Computed values

formula  symmetry  system  method  remark  result
Co2AlGe2  P-3m1  (0001) surface  the study of adsorption in HSE06+D4 (starting from r2SCAN's structures)  -  energy of adsorption of hydrogen from D4-corrected HSE06 -0.21 eV; CO adsorption energy (HSE06+D4) -1.29 eV; HSE06+D4 adsorption energy difference ΔE_H* − ΔE_CO* 1.08 eV
Y3Au4Ga7(5 1 -2) surface  C2/m  -  the study of adsorption in HSE06+D4 (starting from r2SCAN's structures)  -  energy of adsorption of hydrogen from D4-corrected HSE06 -0.32 eV; CO adsorption energy (HSE06+D4) -0.93 eV; HSE06+D4 adsorption energy difference ΔE_H* − ΔE_CO* 0.61 eV
La2SnTe(0 0 1) surface  C2/c  -  the study of adsorption in HSE06+D4 (starting from r2SCAN+rVV10's structures)  -  energy of adsorption of hydrogen from D4-corrected HSE06 -0.23 eV
Co5Si2B(0 0 1) surface  I4/mcm  -  the study of adsorption in HSE06+D4 (starting from r2SCAN's structures)  -  energy of adsorption of hydrogen from D4-corrected HSE06 -0.46 eV; CO adsorption energy (HSE06+D4) -1.67 eV; HSE06+D4 adsorption energy difference ΔE_H* − ΔE_CO* 1.21 eV
Ti4Cr2Ge5(1 1 0) surface  Ibam  -  the study of adsorption in HSE06+D4 (starting from r2SCAN's structures)  -  energy of adsorption of hydrogen from D4-corrected HSE06 -0.33 eV
Nb5Te4(1 1 0) surface  I4/m  -  the study of adsorption in HSE06+D4 (starting from r2SCAN's structures)  -  energy of adsorption of hydrogen from D4-corrected HSE06 0.16 eV
CaLaCu4(0 1 1) surface  Immm  -  the study of adsorption in HSE06+D4 (starting from r2SCAN's structures)  -  energy of adsorption of hydrogen from D4-corrected HSE06 -0.81 eV
Zr10Ga3Sb3(0001) surface  P-62m  -  the study of adsorption in HSE06+D4 (starting from r2SCAN's structures)  on one of two sides that nearly tie  energy of adsorption of hydrogen from D4-corrected HSE06 -1.82 eV
BaCu3S3(0 2 1) surface  Cmcm  slab: large  the study of adsorption in HSE06+D4 (starting from r2SCAN's structures)  -  energy of adsorption of hydrogen from D4-corrected HSE06 -0.77 eV
Al2GeS(1 1 0) surface  I-42d  -  the study of adsorption in HSE06+D4 (starting from r2SCAN+rVV10's structures)  -  energy of adsorption of hydrogen from D4-corrected HSE06 -0.15 eV
thortveitite-type cadmium pyrovanadate(1 1 0) surface  -  -  the study of adsorption in HSE06+D4 (starting from r2SCAN's structures)  -  energy of adsorption of hydrogen from D4-corrected HSE06 -0.355 eV
SmPtAs  P63/mmc  (10-14) surface  the study of adsorption in HSE06+D4 (starting from r2SCAN's structures)  -  energy of adsorption of hydrogen from D4-corrected HSE06 -1.05 eV; energy of adsorption of sulfur from D4-corrected HSE06 -2.32 eV; hydrogen adsorption energy minus sulfur adsorption energy using HSE06 with the D4 dispersion correction 1.27 eV
DyRhBi(11-21) surface  P-62m  -  the study of adsorption in HSE06+D4 (starting from r2SCAN's structures)  -  energy of adsorption of hydrogen from D4-corrected HSE06 -0.72 eV
K4Au7Ge2(0001) surface  R-3m  -  the study of adsorption in HSE06+D4 (starting from r2SCAN's structures)  -  energy of adsorption of hydrogen from D4-corrected HSE06 -0.26 eV
hexagonal Pd2Ge  P-62m  (11-21) surface  the study of adsorption in HSE06+D4 (starting from r2SCAN's structures)  -  energy of adsorption of hydrogen from D4-corrected HSE06 -0.68 eV
Lu2Cu2Sn(2 0 1) surface  P4/mbm  -  the study of adsorption in HSE06+D4 (starting from r2SCAN's structures)  -  energy of adsorption of hydrogen from D4-corrected HSE06 -0.92 eV; energy of adsorption of nitrogen from D4-corrected HSE06 -1.58 eV; hydrogen adsorption energy minus nitrogen adsorption energy using HSE06 with the D4 dispersion correction 0.65 eV
SrZn7O8(10-10) surface  P3m1  -  the study of adsorption in HSE06+D4 (starting from r2SCAN's structures)  -  energy of adsorption of hydrogen from D4-corrected HSE06 0.16 eV
SrTa2O4(0 1 0) surface  Pbcm  -  the study of adsorption in HSE06+D4 (starting from r2SCAN's structures)  at this coverage  energy of adsorption of hydrogen from D4-corrected HSE06 0.12 eV
MoAl2(0 1 1) surface  Fddd  -  the study of adsorption in HSE06+D4 (starting from r2SCAN's structures)  -  energy of adsorption of hydrogen from D4-corrected HSE06 -1.09 eV; energy of adsorption of sulfur from D4-corrected HSE06 -2.65 eV; hydrogen adsorption energy minus sulfur adsorption energy using HSE06 with the D4 dispersion correction 1.56 eV
BaCu4Ge2(0001) surface  R-3m  -  the study of adsorption in HSE06+D4 (starting from r2SCAN's structures)  -  energy of adsorption of hydrogen from D4-corrected HSE06 -0.38 eV; CO adsorption energy (HSE06+D4) -0.74 eV; HSE06+D4 adsorption energy difference ΔE_H* − ΔE_CO* 0.36 eV
AgSbTe(1 0 0) surface  C2/m  -  the study of adsorption in HSE06+D4 (starting from r2SCAN+rVV10's structures)  -  energy of adsorption of hydrogen from D4-corrected HSE06 0.71 eV; energy of adsorption of chlorine from D4-corrected HSE06 0.02 eV; hydrogen adsorption energy minus chlorine adsorption energy using HSE06 with the D4 dispersion correction 0.69 eV
ZrZnGa2(1 1 1) surface  P4/mmm  -  the study of adsorption in HSE06+D4 (starting from r2SCAN's structures)  -  energy of adsorption of hydrogen from D4-corrected HSE06 -0.46 eV
scheelite-type calcium molybdate(0 0 1) surface  -  -  the study of adsorption in HSE06+D4 (starting from r2SCAN's structures)  -  energy of adsorption of hydrogen from D4-corrected HSE06 0.39 eV
Mg3Pt4Ga(10-11) surface  R3  -  the study of adsorption in HSE06+D4 (starting from r2SCAN's structures)  on one of two sides that nearly tie  energy of adsorption of hydrogen from D4-corrected HSE06 -0.60 eV; HSE06+D4 adsorption energy difference ΔE_H* − ΔE_CO* 1.20 eV
Zr2PbC(0001) surface  P63/mmc  -  the study of adsorption in HSE06+D4 (starting from r2SCAN's structures)  -  energy of adsorption of hydrogen from D4-corrected HSE06 -1.67 eV
CoNiSi2  P21/m  (011) surface  the study of adsorption in HSE06+D4 (starting from r2SCAN's structures)  -  energy of adsorption of hydrogen from D4-corrected HSE06 -0.56 eV; CH3 adsorption energy (HSE06+D4) -0.42 eV; HSE06+D4 adsorption energy difference ΔE_H* − ΔE_CH3* -0.14 eV
Nb5Ge3B(10-10) surface  P63/mcm  -  the study of adsorption in HSE06+D4 (starting from r2SCAN's structures)  -  energy of adsorption of hydrogen from D4-corrected HSE06 -1.14 eV; energy of adsorption of nitrogen from D4-corrected HSE06 -1.49 eV; hydrogen adsorption energy minus nitrogen adsorption energy using HSE06 with the D4 dispersion correction 0.35 eV
α-thorium(1 1 1) surface  -  -  the study of adsorption in HSE06+D4 (starting from r2SCAN's structures)  -  energy of adsorption of hydrogen from D4-corrected HSE06 -0.92 eV; energy of adsorption of sulfur from D4-corrected HSE06 -3.28 eV; hydrogen adsorption energy minus sulfur adsorption energy using HSE06 with the D4 dispersion correction 2.36 eV
BaCdO2  Pnma  (011) surface  the study of adsorption in HSE06+D4 (starting from r2SCAN's structures)  -  energy of adsorption of hydrogen from D4-corrected HSE06 -0.476 eV
Zr2N(1 1 0) surface  P42/mnm  -  the study of adsorption in HSE06+D4 (starting from r2SCAN's structures)  -  energy of adsorption of hydrogen from D4-corrected HSE06 -1.30 eV; energy of adsorption of chlorine from D4-corrected HSE06 -3.49 eV; hydrogen adsorption energy minus chlorine adsorption energy using HSE06 with the D4 dispersion correction 2.19 eV
TiNbC(0001) surface  P3m1  -  the study of adsorption in HSE06+D4 (starting from r2SCAN's structures)  -  energy of adsorption of hydrogen from D4-corrected HSE06 -1.56 eV
Cu2CdGeTe4(1 0 2) surface  I-42m  -  the study of adsorption in HSE06+D4 (starting from r2SCAN+rVV10's structures)  at this coverage  energy of adsorption of hydrogen from D4-corrected HSE06 -0.22 eV